First-principles data

Crystal; Functional; Remark; Energy of the defect at the boundary minus that of the same defect in bulk MoSi₂ [eV]
diffusion of the pair of substitutional P and a vacancy on Si sites along the (114)[1-10] symmetric tilt grain boundary in C11b MoSi2; DFT-r2SCAN; not checked against measurements; -1.99